Al₇Fe₅Sc₆ [P6₃/mcm, #193] was studied in r2SCAN, where its E_form equals -0.4 eV/atom. Fe₁₁CrLa [Imm2, #44] was studied in r2SCAN, where its E_form equals 0.1 eV/atom. Within r2SCAN+rVV10, C₆H₁₄Cl₄N₂Pd [P-1, #2] is found to have an E_form of -0.3 eV/atom. Within r2SCAN+rVV10, Mn₅Te₈ [C2/m, #12] is found to have an E_form of -0.4 eV/atom. Within r2SCAN+rVV10, HgAgCsSe₂ [Cmme, #67] is found to have an E_form of -0.6 eV/atom. Within r2SCAN+U, Tutton salt K₂Ni(SO₄)₂·6H₂O is found to have an E_form of -1.4 eV/atom. C₂₄H₂₀O₄PRe [I-4, #82] was studied in r2SCAN+rVV10, where its E_form equals -0.2 eV/atom. Nb₃ScBi₆O₁₈ [P1, #1] was studied in r2SCAN, where its E_form equals -2.2 eV/atom. Within r2SCAN+rVV10, Tl5Nb2Cl12 [C2/m] is found to have an E_form of -1.3 eV/atom. BiYLaAs [R3m, #160] was studied in r2SCAN+rVV10, where its E_form equals -1.5 eV/atom. Cu2V3Sb(PO4)6 [P1] was studied in r2SCAN+U, where its E_form equals -2.2 eV/atom. Within r2SCAN, ZrO₂ [Pnma, #62] is found to have an E_form of -3.7 eV/atom. As measured, ZrO2 (monoclinic, P21/c) has a formation enthalpy of -258.5 kcal/mol (298 K).